According to DFT-r2SCAN, Mo2 Pd3 [I4/mmm, #139] has a real part of the dielectric function at 633 nm of -12 and an imaginary part of the dielectric function at 633 nm of 26.
At the r2SCAN+rVV10 level, Sb1 Se4 Sn1 [P2/m, #10] shows a real part of the dielectric function at 633 nm of 11 and an imaginary part of the dielectric function at 633 nm of 4.3.
At the DFT-r2SCAN level, As2 Cu1 La1 [P4/nmm, #129] shows a real part of the dielectric function at 633 nm of 6.4 and an imaginary part of the dielectric function at 633 nm of 10.
At the DFT-r2SCAN level, Cu1 Pd2 S4 [Fd-3m, #227] shows a real part of the dielectric function at 633 nm of 4.4 and an imaginary part of the dielectric function at 633 nm of 26.
According to DFT-r2SCAN, Cu9 La1 Mg2 [P6_3/mmc, #194] has a real part of the dielectric function at 633 nm of -12 and an imaginary part of the dielectric function at 633 nm of 10.
According to DFT-r2SCAN, CaIr2GeSi [I4mm] has a real part of the dielectric function at 633 nm of 3.7 and an imaginary part of the dielectric function at 633 nm of 15.
According to DFT-r2SCAN, α-V3S has a real part of the dielectric function at 633 nm of -3.2 and an imaginary part of the dielectric function at 633 nm of 34.
According to DFT-r2SCAN, Ag6 Sc1 Zr1 [Pmm2, #25] has a real part of the dielectric function at 633 nm of -2.7 and an imaginary part of the dielectric function at 633 nm of 17.
At the DFT-r2SCAN level, Pd2 Y1 Zn5 [Immm, #71] shows a real part of the dielectric function at 633 nm of -19 and an imaginary part of the dielectric function at 633 nm of 11.
At the DFT-r2SCAN level, C1 Co2 Si1 Y1 [Cmcm, #63] shows a real part of the dielectric function at 633 nm of 3.1 and an imaginary part of the dielectric function at 633 nm of 24.
At the DFT-r2SCAN level, Nb2 Zr5 [I4/mmm, #139] shows a real part of the dielectric function at 633 nm of -6.2 and an imaginary part of the dielectric function at 633 nm of 16.
At the DFT-r2SCAN level, Ga2 Pd1 Rh4 Sc1 [P4/mmm, #123] shows a real part of the dielectric function at 633 nm of 2.9 and an imaginary part of the dielectric function at 633 nm of 24.
At the DFT-r2SCAN level, Ni10 Si2 Tb1 [P4/nmm, #129] shows a real part of the dielectric function at 633 nm of -5.0 and an imaginary part of the dielectric function at 633 nm of 24.
At the DFT-r2SCAN level, Al3 Fe1 Ru2 [P4/mmm, #123] shows a real part of the dielectric function at 633 nm of 1.2 and an imaginary part of the dielectric function at 633 nm of 17.
At the DFT-r2SCAN level, Cu3 Li1 Mn1 S4 [P-43m, #215] shows a real part of the dielectric function at 633 nm of 4.1 and an imaginary part of the dielectric function at 633 nm of 1.9.
According to DFT-r2SCAN, Ag2Ru2O7 [Fd-3m] has a real part of the dielectric function at 633 nm of -1.0 and an imaginary part of the dielectric function at 633 nm of 13.
According to DFT-r2SCAN, Al1 C2 Hf4 Sn1 [P-6m2, #187] has a real part of the dielectric function at 633 nm of 0.37 and an imaginary part of the dielectric function at 633 nm of 16.
According to DFT-r2SCAN, Ca1 Pt2 Sc1 Zr1 [I-4m2, #119] has a real part of the dielectric function at 633 nm of 3.7 and an imaginary part of the dielectric function at 633 nm of 13.
According to DFT-r2SCAN, LiTl [Pm-3m] has a real part of the dielectric function at 633 nm of -25 and an imaginary part of the dielectric function at 633 nm of 4.3.
According to DFT-r2SCAN, Sr2Pd7Al12 [P-6] has a real part of the dielectric function at 633 nm of -3.4 and an imaginary part of the dielectric function at 633 nm of 18.
According to DFT-r2SCAN, Cu9 La1 Zn3 [C2/m, #12] has a real part of the dielectric function at 633 nm of -15 and an imaginary part of the dielectric function at 633 nm of 13.
According to DFT-r2SCAN, S4 Y6 Zn1 [Cmcm, #63] has a real part of the dielectric function at 633 nm of -6.6 and an imaginary part of the dielectric function at 633 nm of 10.
At the DFT-r2SCAN level, Cu2 Ge2 La1 Mg2 [R-3m, #166] shows a real part of the dielectric function at 633 nm of 3.9 and an imaginary part of the dielectric function at 633 nm of 16.
According to DFT-r2SCAN, Ir1 Mg3 Sn3 [P6_3/mmc, #194] has a real part of the dielectric function at 633 nm of -12 and an imaginary part of the dielectric function at 633 nm of 29.
At the DFT-r2SCAN level, Cs3 F12 Pb4 [Im-3m, #229] shows a real part of the dielectric function at 633 nm of 1.8 and an imaginary part of the dielectric function at 633 nm of 0.06.
According to DFT-r2SCAN, In5 Li2 [P4/mbm, #127] has a real part of the dielectric function at 633 nm of -32 and an imaginary part of the dielectric function at 633 nm of 15.
According to DFT-r2SCAN, Ni2 Pd1 Si1 [Cmcm, #63] has a real part of the dielectric function at 633 nm of -5.1 and an imaginary part of the dielectric function at 633 nm of 19.
According to DFT-r2SCAN, Al1 Nb2 Sb3 [P-4m2, #115] has a real part of the dielectric function at 633 nm of 16 and an imaginary part of the dielectric function at 633 nm of 17.
At the DFT-r2SCAN level, Cu2Ag7 [I4/mmm] shows a real part of the dielectric function at 633 nm of -15 and an imaginary part of the dielectric function at 633 nm of 1.6.
According to r2SCAN+rVV10, O1 Te1 Tl4 [P2_1/m, #11] has a real part of the dielectric function at 633 nm of 15 and an imaginary part of the dielectric function at 633 nm of 9.0.
At the DFT-r2SCAN level, Nb2 Pt3 Rh3 [Pmmm, #47] shows a real part of the dielectric function at 633 nm of 8.7 and an imaginary part of the dielectric function at 633 nm of 42.
At the DFT-r2SCAN level, As1 Ge1 P1 Zn1 [R3m, #160] shows a real part of the dielectric function at 633 nm of 12 and an imaginary part of the dielectric function at 633 nm of 6.3.